Crystal; Case; Functional; Remark; Thermodynamically stable charge state for EF at the Si0.75Ge0.25 valence band maximum [e]; Favored charge state under n-type-limit conditions, EF = EC of Si0.75Ge0.25 [e]
Si vacancy near the interface of pseudomorphic Si0.75Ge0.25 on Si(001); depth 3.4 Å in Si0.75Ge0.25 from interface 1, 4 Si nearest neighbours; HISS; "one site in one model; shallow levels aren't counted; a nearby site is lower; a lower state of another sort isn't counted"; 1; -2
silicon dangling bond backed by two Si and one O near the interface of SiO2 on Si0.75Ge0.25(001) biaxially strained to Si; in the Si0.75Ge0.25, 0.8 Å away from interface 2; HISS; "one site in one model; shallow levels aren't counted"; 1; 0.00
Si dangling bond (backed by two Ge and one Si) with Al in place of the Si near the interface of HfO2/SiO2 on Si0.75Ge0.25(001) strained to Si; 0.6 Å into the Si0.75Ge0.25 from interface 4, lower (001) face of Si0.75Ge0.25 against SiO2; TASK; "one site in one model; shallow levels aren't counted; the defect moves or rebonds away from this site"; 0.00; -2